First-principles data

gas-phase dissociation mmp → CH3OCH2C(O)CH3 + CH3, parent molecule: 1-methoxy-2-methyl-2-propoxyl radical
functional: r²SCAN-D4//ωB97X-D3(BJ)
remark: not checked against measurements
0 K bond dissociation energy: 0.25 eV

clean (0001) surface of ruthenium, inhibitor layer of 1-hexene (bound by BuCHCH2 → C6H11* + ½ H2), 1.57 nm² cell
functional: RPBE//r²SCAN+rVV10
remark: r2SCAN+rVV10 missed its lab check on layers' densities and losses; the full layer's count is a toss-up
number of molecules per unit area at saturation (until sites run out or further molecules gain over 1.6 eV less than the first): 4.4 molecules per nm²

slab of Si(100)-(2×1) with each dimer atom capped by one Cl and 3.4 caps per nm² subsequently exchanged for F, recoil ejection of F from the surface, kick along the outward normal to the F atom, which has 1 F-Si bond to the surface and lies 0.42 Å below the highest atom, 1.18 nm² cell at 0 K
functional: r²SCAN molecular dynamics
remark: this method missed its lab check on differences between elements' cohesive energies; from the kinematics of one elastic head-on hit from behind, so not a sputtering threshold
kinematic minimum of the He ion energy for producing the threshold recoil: 11.7 eV
kinematic minimum of the Ne ion energy for producing the threshold recoil: 6.75 eV
kinematic minimum of the Ar ion energy for producing the threshold recoil: 7.72 eV
kinematic minimum of the Kr ion energy for producing the threshold recoil: 11.2 eV
kinematic minimum of the Xe ion energy for producing the threshold recoil: 15.3 eV
electron beam energy at the knock-on threshold: 55.4 keV

wurtzite aluminum nitride, Ag replacing Al (Ag(Al)), in its lowest form at each charge
functional: HSE06
remark: not checked against measurements
formation energy relative to the unstrained crystal at -1.5% hydrostatic volume strain, defect charge 0: 174 meV
formation energy relative to the unstrained crystal at +1.5% hydrostatic volume strain, defect charge 0: -171 meV
ΔE_form (+2% biaxial strain, (001) plane, q = 0): -396 meV
formation energy at -1% strain under [100] uniaxial stress relative to the unstrained crystal, charge state 0, energetically most favourable orientation: 29 meV
formation energy at +1% strain under [100] uniaxial stress relative to the unstrained crystal, charge state 0, energetically most favourable orientation: -114 meV

methylated amorphous SiO2 (a model of SiOCH), with 2.8 Si-CH3 and 1.4 OH per nm², (1-ethyl-1,4-cyclohexadiene)(ethylbenzene)ruthenium adsorbed on a full inhibitor layer of acetic acid (bound by AcOH + OH* → C2H3O2* + H2O; 0.7 per nm²), 1.45 nm² cell, gas at 10 Pa
functional: transition-state theory on r²SCAN+rVV10
remark: not checked against measurements; crowded by its periodic images; one patch of a glass that a learned potential made; the slab may have a lower form; with estimated vibrations
log₁₀ of the equilibrium fractional surface coverage of the undissociated molecule at 250 °C, reactions excluded: -8.5

clean Si-Co-Si trilayer-terminated CoSi2(111), surface Co atom (bonded to 7 Si, and to N of the adsorbate; 0.5 Å below the adsorbate-free surface's top heavy atom) beside intact adsorbed NH2, coverage 0.91 per nm²
functional: PBEsol ΔSCF on r²SCAN+rVV10 geometries
remark: its lab check passed, but had no case like this
Co 2p3/2 binding energy shift relative to the substrate peak: -0.18 eV

bare W(110), C atom (in C2H5; bonded to 2 H and C, and to 3 W of the surface) of reacted ZnEt2 (split into C2H5Zn (on W) and C2H5 (on W)), coverage 0.88 per nm²
functional: r²SCAN+rVV10
remark: other products may be lower
bonded C–H distance: 1.13 Å
length of the C–C bond: 1.52 Å
shortest adsorbate–surface C–W distance: 2.26 Å
maximum bond length r_max(C–W_surf): 2.45 Å
height h above the top non-H atom of the adsorbate-free slab: 1.8 Å

homogeneous gas reaction in which RhCl(PF3)2 and AlH(CH3)2 swap ligands to yield RhH(PF3)2 and Al(CH3)2Cl
functional: ωB97X-D3(BJ)
ΔS_rxn at 298 K and 1 bar: 5.1 J/(mol K)
ZPE correction to ΔH_rxn: 1.8 kJ/mol

the gas-phase ion-pair formation e⁻ + GaEt2Cl → GaEt2⁺ + Cl⁻ + e⁻
functional: PBE0-D3(BJ)//ωB97X-D3(BJ)
remark: not checked against measurements
thermochemical threshold at 0 K: 6.90 eV

orthorhombic dimolybdenum carbide, r2SCAN structure, axes a < c < b
functional: HSE06 + Boltzmann transport with a constant mean free path
remark: not checked against measurements
Δρ⊥/ρ0 (orbital, averaged over three axes, Bλ = 100 T·nm): 2.9 %
Δρ⊥/ρ0 (orbital, averaged over three axes, Bλ = 1000 T·nm): 60 %
orbital Δρ∥/ρ0 averaged over three axes at Bℓ = 100 T·nm: 1.4 %
orbital Δρ∥/ρ0 averaged over three axes at Bℓ = 1000 T·nm: 24 %

amorphous In-Zn oxide (In:Zn = 2:1), O atom (neighbours Zn at 2.00 Å (which has 4 O), Zn at 2.02 Å (5 O), In at 2.11 Å (6 O), In at 2.19 Å (6 O)), defect-free, quenched sample 1
functional: r²SCAN ΔSCF
remark: not checked against measurements; a learned potential made the glass
O 1s BE shift vs. mean O BE of the defect-free film: -0.12 eV

antipolar Pbca ZrO2 co-doped with 12.5% Gd and 6.25% Si on the cation sublattice and charge-compensated by 3.12% vacancies on the O sublattice, stress-free, one quasi-random Zr26Gd4Si2O62 cell
functional: r²SCAN+rVV10
remark: not checked against measurements; the polar phase is strongly distorted
ΔE relative to the polar Pca2_1 phase: -0.5 meV per formula unit

cuprite (cuprous oxide), Pd replacing Cu (Pd(Cu))
functional: r²SCAN
r_min(Pd–O), charge state q = +1: 2.02 Å
Pd displacement from the ideal lattice site, charge state +1: 0.00 Å
r_min(Pd–O), charge state q = 0: 2.05 Å
Pd displacement from the ideal lattice site, charge state 0: 0.00 Å
r_min(Pd–O), charge state q = -1: 2.07 Å
Pd displacement from the ideal lattice site, charge state -1: 0.01 Å

isolated nickel atom on a free-standing hexagonal BN monolayer with a quadruple vacancy, formed by removing one B atom and the three atoms bonded to it
functional: HSE06+rVV10 on r²SCAN+rVV10 geometries
remark: the same calculation in r2SCAN+rVV10 missed its lab check
binding energy at the global-minimum site with respect to the free atom, positive if bound: 3.10 eV
most favourable site energy, adatom on the perfect sheet taken as zero: -2.87 eV

gaseous IrH2F⁻, doublet, anion of: fluorodihydridoiridium
functional: ωB97X-D3(BJ)
Ir partial atomic charge (Hirshfeld): -0.33 e
partial charge per H atom (Hirshfeld): -0.12 e
F partial atomic charge (Hirshfeld): -0.43 e
Ir Hirshfeld spin population: 0.96
per-atom H Hirshfeld spin population: 0.00
F Hirshfeld spin population: 0.04

F_O in amorphous In-Ga-Zn-O (In:Ga:Zn = 3:1:2), at an O site originally bonded to Zn at 1.96 Å, Zn at 2.05 Å, In at 2.11 Å, In at 2.31 Å, Fermi level at the conduction band minimum, against ½F2 and ½O2
functional: HSE06
remark: a learned potential made the glass; not checked against measurements; one site in one model
energy required to form the defect in charge state +1: -1.44 eV
energy required to form the defect in charge state -1: 0.43 eV